First-principles data

Crystal	Method	Shortest distance to an Si atom at the most stable adsorption site [Å]	Adatom height at the lowest-energy site, relative to the outermost atom of the clean surface [Å]	Bader charge at the most stable site [e]	abs(m_s) of the adatom from Hirshfeld partitioning, lowest-energy adsorption site [μ_B]
isolated Pd adatom on the clean p(2×2) buckled-dimer Si(100) surface	r²SCAN+rVV10	2.36	-1.34	-0.45	0.00